First-principles data

r²SCAN gives Si substituting for Ga at the Ga core of an intrinsic (vacancy-type) Frank partial in GaAs (space group F-43m, no. 216) ((111) stacking fault bounded by a 1/3⟨111⟩ partial running along ⟨110⟩, minimum-energy core found, linear defect density 1 per 16.0 Å) (remark: this method missed its lab check in Si; includes the potential of a charged line, which depends on the cell) a dislocation binding energy of the defect with charge +1, positive if attractive of 0.54 eV.